Relaxed structures from a DFT study of the Se vacancy at the Zn core of the 30° Shockley partial in ZnSe (F-43m)

They can include metastable forms and reference structures, such as a clean host or a free molecule. Learned potentials proposed many of the starting structures, and made any amorphous part.

The defect in the perfect supercell (Se287Zn288, charge -1, net moment 1 μB), relaxed in r2SCAN:
575
Lattice="20.8208 -19.63 0 20.8208 19.63 0 0 0 16.0279" pbc="T T T"
Se 20.823 -17.176 0.001
Zn 23.133 -16.36 0.001
Se 16.195 -13.901 0.001
Se 23.134 -13.905 0.001
Zn 18.506 -13.085 0.001
Zn 25.448 -13.085 0
Se 11.566 -10.634 0.001
Se 18.508 -10.629 0
Se 25.447 -10.634 0
Zn 13.879 -9.815 0.001
Zn 20.822 -9.812 0
Zn 27.764 -9.809 0
Se 13.88 -7.36 0.001
Se 20.823 -7.358 -0.001
Se 27.759 -7.364 0.001
Zn 9.25 -6.546 0.002
Zn 16.195 -6.541 0
Se 9.252 -4.091 0.002
Se 16.198 -4.087 -0.001
Zn 4.618 -3.276 0.002
Zn 11.566 -3.272 0
Se 4.626 -0.821 0.001
Se 11.569 -0.818 0
Se 39.331 -0.817 0.002
Zn 6.938 -0.003 0.001
Zn 13.883 0.003 -0.001
Se 6.941 2.45 0
Se 13.882 2.455 0
Se 20.823 2.456 -0.001
Se 34.703 2.458 0.003
Zn 9.254 3.272 0.001
Zn 16.195 3.281 -0.001
Zn 37.011 3.268 0.001
Se 9.254 5.721 0
Se 16.191 5.732 0.001
Se 23.134 5.725 0.002
Zn 25.45 6.539 -0.001
Zn 32.389 6.539 0
Zn 11.567 6.55 0.003
Zn 18.503 6.553 0.004
Se 11.568 8.993 0.001
Se 18.5 9.004 0.008
Se 25.446 8.994 0.004
Zn 13.877 9.84 0.005
Zn 20.812 9.82 0.007
Zn 27.76 9.809 0.002
Se 20.812 12.272 0.009
Se 27.758 12.265 0.004
Zn 16.169 13.105 0.024
Zn 23.122 13.086 0.006
Se 23.126 15.54 0.003
Zn 18.481 16.353 0.005
Zn 20.813 19.627 0.004
Se 33.564 -4.103 1.843
Zn 29.029 -3.313 1.869
Zn 31.308 -0.088 1.87
Zn 19.66 -16.362 2.003
Se 19.664 -13.904 2.003
Se 26.606 -13.905 2.003
Zn 15.035 -13.089 2.003
Zn 21.977 -13.086 2.003
Se 15.037 -10.632 2.004
Se 21.978 -10.631 2.003
Se 28.922 -10.633 2.001
Zn 17.35 -9.814 2.003
Zn 24.294 -9.811 2.002
Zn 31.236 -9.793 1.997
Se 10.408 -7.362 2.006
Se 17.352 -7.358 2.003
Se 24.294 -7.359 2.002
Se 31.245 -7.356 1.978
Zn 12.722 -6.544 2.004
Zn 19.667 -6.54 2.002
Zn 26.612 -6.535 1.994
Zn 33.58 -6.526 2.007
Se 5.779 -4.092 2.007
Se 12.724 -4.089 2.004
Se 19.672 -4.085 2.001
Se 26.662 -4.087 1.975
Zn 8.092 -3.274 2.005
Zn 15.039 -3.27 2.003
Zn 21.991 -3.271 1.998
Zn 35.853 -3.31 2.007
Se 1.159 -0.819 2.007
Se 8.097 -0.82 2.005
Se 15.04 -0.816 2.003
Se 21.985 -0.816 1.999
Se 28.956 -0.844 1.968
Se 35.857 -0.833 1.979
Zn 3.468 -0.002 2.006
Zn 10.41 -0.001 2.004
Zn 17.354 0.005 2.002
Zn 24.306 -0.005 1.992
Zn 38.152 -0.012 1.998
Se 31.248 2.401 1.976
Se 3.472 2.453 2.005
Se 10.412 2.451 2.004
Se 17.351 2.458 2.004
Se 24.296 2.452 1.999
Se 38.173 2.451 2.002
Zn 5.784 3.272 2.004
Zn 12.725 3.274 2.004
Zn 19.666 3.277 2.003
Zn 26.616 3.262 1.993
Zn 33.54 3.263 1.996
Se 12.725 5.723 2.005
Se 19.661 5.73 2.008
Se 26.606 5.72 2.002
Se 33.544 5.723 2.003
Zn 8.1 6.548 2.002
Zn 21.976 6.546 2.006
Zn 28.922 6.533 2.001
Zn 15.037 6.551 2.009
Se 15.034 8.997 2.012
Se 21.972 8.999 2.012
Se 28.917 8.99 2.005
Zn 17.342 9.824 2.016
Zn 24.286 9.814 2.008
Zn 31.229 9.812 2.004
Se 17.347 12.271 2.021
Se 24.285 12.268 2.01
Zn 19.653 13.091 2.017
Zn 26.598 13.083 2.007
Se 19.662 15.543 2.013
Zn 21.969 16.356 2.011
Zn 32.423 -3.296 3.859
Se 20.822 -17.176 4.007
Zn 23.133 -16.359 4.007
Se 16.194 -13.906 4.006
Se 23.135 -13.904 4.007
Zn 18.506 -13.088 4.006
Zn 25.449 -13.085 4.005
Se 11.566 -10.635 4.007
Se 18.508 -10.631 4.007
Se 25.45 -10.632 4.005
Zn 13.879 -9.816 4.007
Zn 20.822 -9.813 4.006
Zn 27.767 -9.81 4
Se 13.88 -7.36 4.007
Se 20.824 -7.358 4.005
Se 27.771 -7.36 3.997
Zn 9.248 -6.546 4.009
Zn 16.194 -6.541 4.006
Zn 23.14 -6.539 4.002
Zn 30.098 -6.546 3.973
Se 9.25 -4.091 4.01
Se 16.198 -4.087 4.006
Se 23.159 -4.086 3.995
Se 30.098 -4.096 3.957
Se 37.022 -4.091 4.028
Zn 4.621 -3.275 4.013
Zn 11.565 -3.272 4.008
Zn 18.514 -3.267 4.004
Zn 25.489 -3.278 3.97
Se 4.627 -0.82 4.01
Se 11.568 -0.819 4.008
Se 18.512 -0.812 4.006
Se 25.469 -0.822 3.99
Se 32.403 -0.837 3.957
Se 39.327 -0.817 4.005
Zn 6.939 -0.001 4.008
Zn 13.882 0.002 4.007
Zn 20.829 0.003 4.003
Zn 27.798 -0.025 3.963
Zn 34.712 -0.021 3.974
Se 27.773 2.436 3.991
Se 34.704 2.445 3.999
Se 6.942 2.452 4.008
Se 13.882 2.454 4.008
Se 20.822 2.458 4.008
Zn 30.095 3.236 3.972
Zn 9.255 3.273 4.007
Zn 16.195 3.277 4.01
Zn 23.14 3.271 4.003
Zn 37.012 3.266 4.002
Se 9.255 5.724 4.007
Se 16.192 5.728 4.015
Se 23.133 5.726 4.01
Se 30.08 5.702 3.998
Zn 11.568 6.55 4.006
Zn 25.449 6.539 4.006
Zn 32.387 6.537 4.004
Zn 18.505 6.55 4.014
Se 11.566 8.997 4.004
Se 18.502 9.001 4.022
Se 25.444 8.995 4.012
Zn 13.881 9.818 4.017
Zn 20.814 9.819 4.017
Zn 27.758 9.81 4.009
Se 13.884 12.262 4.028
Se 20.814 12.272 4.023
Se 27.756 12.265 4.012
Zn 16.19 13.089 4.025
Zn 23.126 13.086 4.017
Se 23.131 15.54 4.017
Zn 18.504 16.357 4.018
Zn 20.815 19.627 4.008
Se 33.543 -4.088 5.941
Zn 19.662 -16.36 6.01
Se 19.664 -13.904 6.01
Se 26.605 -13.905 6.01
Zn 15.037 -13.09 6.008
Zn 21.978 -13.086 6.01
Se 15.037 -10.633 6.01
Se 21.979 -10.632 6.009
Se 28.919 -10.633 6.008
Zn 17.35 -9.814 6.009
Zn 24.294 -9.813 6.007
Se 10.409 -7.363 6.012
Se 17.352 -7.359 6.009
Se 24.296 -7.36 6.005
Se 31.232 -7.362 6
Zn 12.722 -6.543 6.011
Zn 19.667 -6.54 6.007
Zn 26.616 -6.545 5.996
Zn 33.547 -6.54 6.02
Se 5.776 -4.092 6.019
Se 12.725 -4.089 6.011
Se 19.675 -4.085 6.005
Se 26.624 -4.092 5.99
Zn 8.09 -3.274 6.014
Zn 15.04 -3.269 6.01
Zn 21.995 -3.271 5.996
Zn 28.95 -3.284 5.96
Zn 35.856 -3.275 6.021
Se 1.155 -0.819 6.013
Se 8.097 -0.82 6.012
Se 15.041 -0.815 6.011
Se 21.99 -0.816 6.003
Se 28.934 -0.829 5.987
Se 35.859 -0.818 6.001
Zn 3.466 -0.002 6.012
Zn 10.41 0 6.011
Zn 17.355 0.008 6.011
Zn 24.311 -0.007 5.993
Zn 31.254 -0.025 5.961
Zn 38.17 -0.005 6.008
Se 24.299 2.449 6.003
Se 31.24 2.437 5.992
Se 3.471 2.453 6.011
Se 10.411 2.453 6.011
Se 17.351 2.462 6.016
Se 38.172 2.453 6.009
Zn 5.783 3.272 6.011
Zn 12.725 3.276 6.011
Zn 19.666 3.279 6.012
Zn 26.619 3.257 5.994
Zn 33.55 3.262 5.997
Se 12.724 5.727 6.012
Se 19.66 5.732 6.021
Se 26.608 5.715 6.006
Se 33.545 5.721 6.007
Zn 8.099 6.546 6.009
Zn 21.975 6.547 6.015
Zn 28.924 6.528 5.999
Zn 15.036 6.552 6.021
Se 15.033 9.001 6.029
Se 21.97 9.001 6.024
Se 28.918 8.987 6.009
Zn 10.415 9.819 6.007
Zn 17.345 9.823 6.028
Zn 24.284 9.814 6.017
Zn 31.229 9.812 6.01
Se 17.343 12.274 6.039
Se 24.282 12.268 6.023
Zn 19.654 13.089 6.029
Zn 26.596 13.083 6.017
Se 19.658 15.543 6.03
Zn 21.969 16.356 6.022
Zn 32.4 -3.28 7.946
Se 20.82 -17.177 8.015
Zn 23.132 -16.36 8.015
Se 16.194 -13.904 8.013
Se 23.134 -13.905 8.014
Zn 18.507 -13.087 8.014
Zn 25.448 -13.087 8.014
Se 11.567 -10.634 8.013
Se 18.507 -10.631 8.013
Se 25.448 -10.633 8.012
Zn 13.88 -9.815 8.013
Zn 20.822 -9.814 8.012
Zn 27.765 -9.815 8.011
Se 13.881 -7.36 8.014
Se 20.823 -7.359 8.011
Se 27.762 -7.363 8.007
Zn 9.251 -6.546 8.016
Zn 16.195 -6.541 8.013
Zn 23.14 -6.543 8.007
Zn 30.08 -6.548 8
Se 9.253 -4.091 8.016
Se 16.2 -4.086 8.012
Se 23.145 -4.088 8.005
Se 30.083 -4.093 7.991
Se 36.997 -4.081 8.045
Zn 4.61 -3.276 8.023
Zn 11.567 -3.271 8.014
Zn 18.517 -3.269 8.009
Zn 25.465 -3.275 7.992
Se 4.624 -0.822 8.017
Se 11.569 -0.817 8.014
Se 18.514 -0.814 8.011
Se 25.461 -0.821 8.002
Se 32.394 -0.824 7.992
Se 39.326 -0.817 8.016
Zn 6.937 -0.002 8.015
Zn 13.883 0.005 8.014
Zn 20.832 0.001 8.007
Zn 27.783 -0.014 7.993
Zn 34.708 -0.003 8.001
Se 27.77 2.443 8.003
Se 6.941 2.451 8.015
Se 13.883 2.458 8.015
Se 20.826 2.455 8.013
Se 34.703 2.454 8.008
Zn 9.254 3.273 8.014
Zn 16.194 3.289 8.021
Zn 23.143 3.268 8.008
Zn 30.084 3.258 7.993
Zn 37.016 3.269 8.012
Se 9.254 5.725 8.014
Se 16.186 5.743 8.033
Se 23.137 5.723 8.015
Se 30.078 5.716 8.007
Zn 11.568 6.549 8.015
Zn 25.453 6.536 8.01
Zn 32.389 6.539 8.008
Zn 18.501 6.558 8.026
Se 11.566 8.999 8.015
Se 18.493 9.011 8.041
Se 25.447 8.992 8.017
Zn 13.878 9.83 8.033
Zn 20.808 9.823 8.029
Zn 27.761 9.806 8.014
Se 13.867 12.282 8.044
Se 20.802 12.276 8.042
Se 27.759 12.263 8.017
Zn 16.184 13.094 8.045
Zn 23.117 13.087 8.028
Se 23.115 15.541 8.035
Zn 18.492 16.355 8.034
Zn 20.815 19.627 8.016
Zn 19.663 -16.36 10.02
Se 19.664 -13.903 10.018
Se 26.604 -13.908 10.017
Zn 15.038 -13.086 10.017
Zn 21.977 -13.087 10.018
Se 15.037 -10.63 10.017
Se 21.976 -10.633 10.016
Se 28.914 -10.636 10.017
Zn 10.41 -9.818 10.017
Zn 17.351 -9.813 10.017
Zn 24.292 -9.816 10.016
Se 10.41 -7.363 10.019
Se 17.352 -7.358 10.016
Se 24.289 -7.362 10.012
Se 31.223 -7.367 10.009
Zn 26.607 -6.55 10.011
Zn 12.723 -6.543 10.018
Zn 19.668 -6.54 10.015
Se 5.78 -4.094 10.021
Se 12.726 -4.088 10.017
Se 19.672 -4.086 10.014
Se 26.606 -4.094 10.005
Se 33.563 -4.102 9.979
Zn 8.093 -3.274 10.019
Zn 15.041 -3.269 10.016
Zn 21.991 -3.272 10.012
Zn 28.918 -3.284 9.996
Se 1.15 -0.822 10.021
Se 8.098 -0.82 10.018
Se 15.041 -0.815 10.016
Se 21.987 -0.817 10.012
Se 28.932 -0.827 10.006
Se 35.86 -0.809 10.01
Zn 3.462 -0.006 10.02
Zn 10.411 0.002 10.018
Zn 17.356 0.005 10.015
Zn 24.306 -0.005 10.009
Zn 31.244 0.005 9.996
Zn 38.172 0.002 10.023
Se 3.469 2.449 10.018
Se 10.413 2.455 10.018
Se 17.353 2.459 10.018
Se 24.298 2.45 10.012
Se 31.237 2.455 10.006
Se 38.171 2.458 10.019
Zn 5.782 3.269 10.018
Zn 12.726 3.281 10.018
Zn 19.669 3.276 10.017
Zn 26.616 3.262 10.01
Zn 33.552 3.273 10.012
Se 12.725 5.732 10.02
Se 19.664 5.729 10.023
Se 26.608 5.718 10.015
Se 33.545 5.729 10.014
Zn 8.097 6.544 10.019
Zn 21.979 6.544 10.019
Zn 28.924 6.532 10.014
Zn 15.028 6.586 10.036
Se 21.975 8.997 10.026
Se 28.919 8.99 10.018
Zn 10.409 9.813 10.021
Zn 17.327 9.845 10.044
Zn 24.288 9.812 10.021
Se 24.286 12.266 10.025
Zn 19.627 13.099 10.045
Zn 26.599 13.081 10.021
Zn 21.933 16.352 10.038
Zn 33.546 -6.576 10.082
Zn 35.889 -3.262 10.083
Se 15.009 9.043 10.063
Se 17.309 12.298 10.072
Se 19.611 15.551 10.065
Zn 32.196 -3.135 11.677
Se 20.819 -17.18 12.023
Zn 23.13 -16.363 12.022
Se 16.194 -13.898 12.021
Se 23.133 -13.907 12.021
Zn 18.508 -13.085 12.021
Zn 25.446 -13.089 12.021
Se 11.567 -10.633 12.021
Se 18.508 -10.629 12.02
Se 25.444 -10.636 12.019
Zn 13.88 -9.815 12.021
Zn 20.822 -9.812 12.02
Zn 27.76 -9.816 12.024
Se 13.881 -7.359 12.021
Se 20.823 -7.358 12.019
Se 27.751 -7.364 12.015
Zn 30.084 -6.593 12.034
Zn 9.251 -6.546 12.022
Zn 16.195 -6.541 12.02
Zn 23.139 -6.542 12.019
Se 9.253 -4.091 12.022
Se 16.198 -4.087 12.019
Se 23.146 -4.088 12.016
Se 30.051 -4.118 12.027
Zn 4.616 -3.276 12.023
Zn 11.567 -3.271 12.021
Zn 18.515 -3.269 12.018
Zn 25.468 -3.274 12.023
Se 4.625 -0.822 12.023
Se 11.569 -0.818 12.021
Se 18.513 -0.815 12.018
Se 25.46 -0.82 12.013
Se 32.406 -0.785 12.027
Se 39.319 -0.819 12.027
Zn 6.938 -0.002 12.022
Zn 13.883 0.004 12.02
Zn 20.83 0.001 12.017
Zn 27.783 -0.014 12.023
Zn 34.751 0.008 12.035
Se 27.768 2.445 12.014
Se 6.941 2.451 12.021
Se 13.883 2.457 12.021
Se 20.825 2.455 12.02
Se 34.7 2.465 12.017
Zn 9.255 3.275 12.021
Zn 16.195 3.283 12.021
Zn 23.142 3.269 12.017
Zn 30.085 3.255 12.024
Zn 37.015 3.274 12.025
Se 9.256 5.726 12.022
Se 16.192 5.735 12.024
Se 23.136 5.724 12.022
Se 30.078 5.715 12.019
Zn 25.451 6.538 12.02
Zn 32.389 6.54 12.021
Zn 11.571 6.557 12.023
Zn 18.505 6.555 12.026
Se 11.565 9.005 12.025
Se 18.501 9.005 12.033
Se 25.447 8.993 12.024
Zn 20.813 9.82 12.029
Zn 27.761 9.809 12.022
Se 20.81 12.271 12.034
Se 27.76 12.264 12.024
Zn 23.122 13.084 12.028
Se 23.124 15.538 12.026
Zn 20.808 19.621 12.024
Zn 13.848 9.926 12.074
Zn 16.111 13.145 12.068
Zn 18.392 16.351 12.075
Se 36.874 -4.038 12.167
Se 13.784 12.383 12.166
Zn 19.666 -16.352 14.026
Se 19.667 -13.896 14.025
Se 26.599 -13.913 14.024
Zn 15.037 -13.087 14.026
Zn 21.98 -13.083 14.025
Se 15.037 -10.63 14.025
Se 21.978 -10.629 14.024
Se 28.906 -10.647 14.025
Zn 10.41 -9.818 14.025
Zn 17.351 -9.813 14.025
Zn 24.294 -9.812 14.025
Zn 31.221 -9.815 14.029
Se 10.409 -7.362 14.026
Se 17.352 -7.358 14.024
Se 24.292 -7.36 14.021
Se 31.203 -7.387 14.03
Zn 12.723 -6.543 14.025
Zn 19.667 -6.541 14.023
Zn 26.612 -6.543 14.031
Se 5.78 -4.093 14.027
Se 12.725 -4.089 14.025
Se 19.671 -4.086 14.022
Se 26.63 -4.091 14.017
Zn 8.092 -3.274 14.025
Zn 15.04 -3.269 14.023
Zn 21.99 -3.271 14.021
Se 1.153 -0.821 14.027
Se 8.097 -0.82 14.025
Se 15.04 -0.816 14.023
Se 21.985 -0.817 14.02
Se 28.938 -0.831 14.014
Se 35.872 -0.783 14.032
Zn 3.463 -0.005 14.026
Zn 10.41 0.001 14.024
Zn 17.355 0.005 14.022
Zn 24.305 -0.005 14.02
Zn 38.167 0.009 14.03
Se 3.468 2.449 14.025
Se 31.241 2.433 14.018
Se 10.412 2.453 14.024
Se 17.352 2.459 14.024
Se 24.297 2.451 14.02
Se 38.179 2.47 14.026
Zn 5.78 3.266 14.025
Zn 12.725 3.278 14.024
Zn 19.667 3.276 14.023
Zn 26.615 3.263 14.021
Zn 33.547 3.266 14.033
Se 12.724 5.728 14.025
Se 19.663 5.729 14.028
Se 26.607 5.72 14.023
Se 33.545 5.726 14.023
Zn 8.091 6.538 14.025
Zn 21.977 6.545 14.026
Zn 28.923 6.534 14.024
Zn 15.033 6.563 14.025
Se 15.03 9.011 14.029
Se 21.974 8.998 14.031
Se 28.918 8.991 14.026
Zn 17.339 9.839 14.035
Zn 24.287 9.813 14.028
Se 17.33 12.283 14.037
Se 24.286 12.267 14.03
Zn 19.637 13.089 14.036
Zn 26.599 13.083 14.027
Se 19.647 15.541 14.03
Zn 21.956 16.354 14.027
Zn 28.965 -3.295 14.115
Zn 31.27 -0.035 14.116
Zn 33.39 -6.167 14.204
Zn 35.448 -3.251 14.204
Zn 33.212 -3.857 15.255
Zn 23.14 -6.541 16.026
Zn 30.062 -6.483 16.003
Se 23.147 -4.088 16.023
Se 30.29 -4.078 15.96
Se 37.009 -4.085 16.024
Zn 18.514 -3.268 16.026
Zn 25.472 -3.281 16.021
Se 32.449 -1.023 15.962
Se 18.512 -0.814 16.026
Se 25.46 -0.822 16.018
Zn 20.829 0.002 16.024
Zn 27.787 -0.017 16.016
Zn 34.64 -0.007 16.005
Se 27.771 2.445 16.02
Zn 23.14 3.27 16.025
Zn 30.093 3.254 16.023
Se 30.078 5.715 16.025
Se 13.874 12.271 16.025
